First-principles data

Task: estimate the HSE result for Pt replacing Ga (Pt_Ga) in gallium mononitride (charge +2, spin 1/2, about Cs symmetry, nucleus: Ga with 4 N at 1.92 to 1.97 Å, 3.29 Å from the atom with the most spin, mean of 2 alike).
Answer: ⁶⁹Ga nuclear quadrupole coupling eQV_zz/h 20.0 MHz, EFG asymmetry (Vxx − Vyy)/Vzz 0.27, local spin population from Voronoi analysis 0.009 electrons, atomic p spin population ρp (PAW sphere) 0.003 electrons and integrated d spin density inside the atomic PAW sphere 0.007 electrons

Task: estimate the PBEsol on HSE06 geometries result for Hf on Ga's site next to Zn on Ga's site in β-Ga2O3 in C2/m (charge +1, spin 1/2, on the Ga site with 4 O at a mean 1.84 Å and the Ga site with 6 O at a mean 2.00 Å, about C1 symmetry, nucleus: Ga with 4 O at 1.83 to 1.88 Å, 3.26 Å from the atom with the most spin).
Answer: ⁶⁹Ga nuclear quadrupole coupling eQV_zz/h 19.7 MHz and local spin population from Voronoi analysis -0.001 electrons